[r2SCAN] amorphous In-Ga mixed oxide with a molar In-to-Ga ratio of 3:1, In atom (bonded to 6 O at 2.09 to 2.38 Å) (the higher in coupling of 2 such), melt-quench model no. 8, without defects (remark: such values missed their lab check, which had only other elements; a learned potential made the glass): C_Q (e²qQ/h) of ¹¹⁵In = -154 MHz, quadrupole asymmetry parameter η = 0.65
[ωB97X-D3(BJ)] intermediate species in the vapor-phase ligand exchange of Nb(CH3O)5 with AlCl3 producing Nb(CH3O)4Cl and Al(CH3O)Cl2, singlet state, old and new bonds both present: distance between the Nb and O atoms whose bond is broken in the reaction = 2.19 Å, MBO of the Nb–O bond that breaks in the reaction = 0.34, distance between the Al and Cl atoms whose bond is broken in the reaction = 2.19 Å, MBO of the Al–Cl bond that breaks in the reaction = 0.81, Nb-Cl bond distance (bond that forms during the reaction) = 2.73 Å, Mayer bond order for the niobium–chlorine bond established in the course of the reaction = 0.44
[r2SCAN] amorphous In-Ga-Zn oxide (In:Ga:Zn = 1:4:1), O atom (bonded to 2 Ga and 1 Zn; 3.37 Å from the defect) at interstitial H (charge +1; as a hydroxyl; nearest metals Ga at 2.4 Å, Zn at 2.5 Å, In at 2.6 Å, In at 2.8 Å and Zn at 3.4 Å) (remark: such values missed their lab check; a learned potential made the glass): ¹⁷O QCC (C_Q) = 5.79 MHz, quadrupole asymmetry parameter η = 0.60
[r²SCAN+rVV10] 1T-hafnium disulfide (space group No. 164), point defect Pd_i: d_min(Pd–S), q = +1 = 2.51 Å, d_min(Pd–S), q = 0 = 2.36 Å
[HISS] V_N near the interfaces of Si3N4 on polar-terminated Al0.25Ga0.75N, 2.3 Å into the amorphous Si3N4 from interface 2, the N face, (000-1), of Al0.25Ga0.75N against Si3N4, total charge +2, reaction: H in the N vacancy → the vacancy + H on a nearby anion (remark: one path at one site in one model; not checked against measurements): energy of the final state relative to the initial state = 2.37 eV
[r2SCAN] zirconium substituting for copper at the Σ5 (310)[001] symmetric tilt grain boundary in θ-CuAl2, Cu-site substitution in the boundary plane, coverage one solute per 0.91 nm² (remark: not checked against measurements; a lower, rearranged form isn't counted; may depend strongly on the coverage): energy change on moving the solute from a substitutional site in bulk CuAl2 to the segregation site = -0.51 eV
[LAK on r²SCAN+rVV10 geometries] 2H-WSe2 (P63/mmc) with a substitutional S_Se density of 6.7×10²⁰ cm⁻³ (2.08% of the Se sublattice), bulk layered compound, periodic impurities in the neutral charge state, lattice vectors from r2SCAN+rVV10 before doping, SOC off (remark: not checked against measurements): doping-induced valence band edge shift (aligned at the host cores) = 0.007 eV, fraction of spectral weight preserved at the valence band edge = 100 %, VBM weight on S = 0.7 %, EC(doped) − EC(undoped) with the host cores aligned = 0.007 eV, CBM spectral weight = 100 %, CBM weight on S = 0.5 %
[PBEsol] InGaZnO4 (amorphous, surface OH: 6.9 nm⁻²), band of the Mo-O stretch of O bonded to Mo (the lower in wavenumber of 2 such; one mode per cell) at the reacting site after the step O-H* + O-MoO2Cl* → (O)2MoO2* + HCl (earlier: MoO2Cl2 binds at O-H and loses Cl as HCl), A_cell = 1.2 nm² (remark: not checked against measurements; one small patch, and a learned potential made the glass; the product may have lower forms; rough, from few k-points): IR band intensity per simulation cell (sum over both field directions parallel to the surface) = 240 km/mol
[r²SCAN with HSE06 band edges] monoclinic ordered Sc0.125Al0.875N (space group No. 8), point defect Pd_i, chemically ordered alloy (remark: a lower state may be missing; not converged with the cell's size; less sure for a partly filled d or f shell; a charge may not be stable; the host's gap may be too narrow): ε(0/−) − Ev = 5.22 eV, Ec − ε(0/−) = 0.12 eV, ε(−/2−) − Ev = 5.28 eV, Ec − ε(−/2−) = 0.07 eV
[rev-vdW-DF2] (0001) face of bare ruthenium, ordered monolayer of the phosphonic acid C12H27O3P (R-PO(OH)2 → RPO3H* + ½ H2, R = dodecyl), 1-molecule cell, 3.97 molecules/nm² (remark: not checked against measurements): energy change per molecule on reaction of the gas with the uncoated surface (negative if energy is released) = -2.97 eV, reaction energy per unit area relative to the uncoated surface and gas-phase molecules (negative = favorable) = -11.8 eV/nm², surface work function prior to functionalisation = 5.34 eV
[RPBE//rev-vdW-DF2] reaction MoO2(acac)2* + O* → MoO2(acac)* + CH3C(O)2CHC(CH3)O* on Mo(110) precovered with 4.6 O per nm², 1.75 nm² cell, acac: acetylacetonate (remark: the barrier may be too high, as the path starts above the reactants' lowest state; the path may rise further; only an estimate, as no saddle converged): barrier height from the separately adsorbed reactants = 3.26 eV
[PBE0-D3(BJ)/SMD//B3LYP-D4] aqueous cleavage of the Si-O bond of Si(OH)2-O in the ring Si(OH)2O(SiH2O) (a cluster model of strained SiO2) by F⁻ with NH4⁺, extra explicit H2O: 3, etchant: 1 mol/L, preassociated, mechanism: associative (remark: this method missed its lab check; the change with temperature is unreliable): per-bond log10 TST rate (rate in s⁻¹) for 1 M preassociated etchant at T = 80 °C = 7.9